tetragonal NiInCu2 (space group No. 119)
functional: MACE-MPA-0 (machine-learned potential)
bulk elastic modulus: 124 GPa

BaRhAsO6 (space group P312)
functional: SevenNet-0+D3(BJ) (machine-learned potential)
bulk elastic modulus: 92 GPa

BaIr2Sb2 (space group I4/mmm)
functional: r2SCAN
bulk elastic modulus: 75 GPa

tetragonal Ir4Ga3Al (space group No. 123)
functional: PET-OMat-S (machine-learned potential)
bulk elastic modulus: 215 GPa